Crystal & Case & Functional & Remark & Result \\
\hline
otherwise H-covered Si(001)-2×1 & band of the umbrella of GeH3 bonded to Si (mixed with the umbrella of GeH3 bonded to Ge; one mode per cell) at the reacting site after the step Ge2H6(g) → GeH3* + GeH3* (at the two atoms of one dimer (bare Si and bare Ge)), 2.4 nm² cell & r2SCAN+rVV10 & the product may have lower forms & share of the named motion in the band 66 % \\
gas-phase protolysis WH(CH3O)Cp2 + CH3OH → W(CH3O)2Cp2 + H2 & - & transition-state theory with Eckart tunneling on r2SCAN-D4//ωB97X-D3(BJ) & the same calculation in ωB97M-V missed its lab check on rates & log10 of the rate constant in cm³ molecule⁻¹ s⁻¹ (100 °C, high-pressure limit) -38.6; log10 of the rate constant in cm³ molecule⁻¹ s⁻¹ (200 °C, high-pressure limit) -33.4; log10 of the rate constant in cm³ molecule⁻¹ s⁻¹ (300 °C, high-pressure limit) -30.0; log10 of the rate constant in cm³ molecule⁻¹ s⁻¹ (400 °C, high-pressure limit) -27.5 \\
amorphous phase of In-Ga-Zn-O with 1:1:2 cation stoichiometry & O atom (bonded to 1 In, 1 Ga and 2 Zn; 2.91 Å from the defect) at an O vacancy holding one H (charge +1; as H on metal; the missing O was bonded to 2 Ga and 1 Zn; nearest metals Ga at 1.7 Å, Zn at 2.1 Å, Ga at 2.4 Å, Zn at 3.5 Å and Zn at 3.6 Å) & LAK on r2SCAN geometries & such values missed their lab check; a learned potential made the glass & quadrupole coupling C_Q of ¹⁷O 3.05 MHz \\
(0001) surface of GaN with an F : top-Ga ratio of 3 : 4 & etch step *GaF + *N + HF(g) + H2O(g) → *GaF-F + *N-H + H2O(g), where F is shared with Ga (HF splitting its H-F bond over GaF and N, with H2O as the proton's relay), one N at the site coordinated before the step to Ga at 1.95, 1.97, 1.98 and 1.99 Å, 1.05 nm² simulation cell & HSE06-D3(BJ)//r2SCAN+rVV10 & not checked against measurements; other bonds change too; the polar slab has an unscreened field; the product isn't quite the equation's & reaction energy (from the separated reactants to the adsorbed products, before desorption) -1.88 eV \\
clean W(110) surface & one impact of a neutral 25 eV Ne atom, normally incident on a substrate at 0 K, aimed 0.1 Å off the outermost tungsten atom, along a line 0.10 Å from top-layer tungsten and 1.48 Å from tungsten 2.1 Å beneath the top, when the projectile experiences its largest force & r2SCAN & not checked against measurements; one trajectory, not a mean & potential energy (relative to the slab at rest and the projectile far away) 22.86 eV \\
fluorinated ($\bar{1}$11) facet of m-HfO$_{2}$ carrying 18.3 F per nm² & one impact of a neutral 50 eV Kr atom, 0° off-normal, 0 K slab, initial line of flight 1.14 Å from F (1.0 Å above z = 0) and 1.30 Å from Hf (0.5 Å below), depth z positive into the slab from the outermost host atom & r2SCAN molecular dynamics & one trajectory, not a mean & gain in potential energy (at 39.3 fs) 20.73 eV; gain in potential energy (at 44.7 fs) 19.14 eV; gain in potential energy (at 97.2 fs) 29.01 eV; gain in potential energy (at 160.2 fs) 29.83 eV; gain in potential energy (at 232.2 fs) 19.98 eV; gain in potential energy (at 274.2 fs) 20.96 eV \\
Si–O bond cleavage in Si(OH)$_{3}$-OSiH$_{3}$ (a cluster model of SiO$_{2}$) by HF$_{2}$⁻ in aqueous solution & 6 additional explicit water molecules, 1 M etchant, associative mechanism & r2SCAN-D4/SMD//B3LYP-D4 & this method missed its lab check & Gibbs energy barrier at 25 °C (largest rise from the reactants or any minimum reached first) 45.8 kJ/mol; log10 of the Eyring rate per bond in s⁻¹ (25 °C, 1 mol/L of etchant) 4.8 \\
free sheet of graphene & one impact of a neutral 25 eV Ar atom, incident along the normal, aimed at a point 0.1 Å from the middle of the widest gap between the top atoms, on a line that passes 1.32 Å from C at the top and 1.36 Å from C at the top, slab at 0 K, depths below the host's highest atom, negative above it & r2SCAN molecular dynamics & one trajectory, not a mean & kinetic energy of the projectile (at 1.2 fs) 25.02 eV; kinetic energy of the projectile (at 7.1 fs) 24.55 eV; kinetic energy of the projectile (at 13.2 fs) 21.21 eV; kinetic energy of the projectile (at 20.4 fs) 9.59 eV; kinetic energy of the projectile (at 22.3 fs) 6.49 eV; kinetic energy of the projectile (at 48 fs) 1.47 eV \\